{"formula": "cubic Zn7MgSe8", "sg": "F-43m, No. 216", "case": "Mn_Mg, atomically ordered alloy", "xc": "DD-RSH-CAM", "distance from the Mn atom to its nearest neighbour, Se (charge 0) [Å]": 2.53, "displacement of the Mn atom from the lattice site (charge 0) [Å]": 0.00}